First-principles data

formula & space group & functional & remark & E$_{f}$ [eV/atom] \\
\hline
Ga$_{4}$Al$_{2}$PSb$_{5}$ & No. 156 & PET-OMat-S (machine-learned potential) & - & -0.17 \\
MnC₂N₂SeS & Cm, monoclinic & LDA & not the ground state & 0.12 \\
Al$_{2}$STe$_{2}$ & No. 44 & SCAN+rVV10 & - & -0.72 \\
ZrGe$_{2}$CuN & No. 123 & HSE06 & - & 0.10 \\
SrYIn4 & I-4m2 & r²SCAN+SOC & - & -0.46 \\
Ag$_{2}$SiTe$_{3}$ & No. 36 & LDA & - & 0.00 \\
Cs$_{2}$K$_{3}$NaH$_{4}$Br$_{2}$ & No. 38 & HSE06 & doubtful: it includes the strain energy of another functional's geometry & -0.75 \\
Zr$_{4}$Te$_{3}$Se & No. 5 & HSE06 & - & -1.17 \\
ScTa$_{2}$Zn$_{6}$ & No. 191 & r2SCAN & - & -0.12 \\
Mg$_{2}$GaBiO$_{6}$ & No. 146 & PBEsol & - & -1.90 \\
Rb$_{2}$Pb$_{2}$S$_{3}$ & No. 12 & LDA & - & -0.83 \\
Ba$_{3}$GeS$_{2}$O$_{3}$ & No. 160 & HSE06 & doubtful: it includes the strain energy of another functional's geometry & -2.19 \\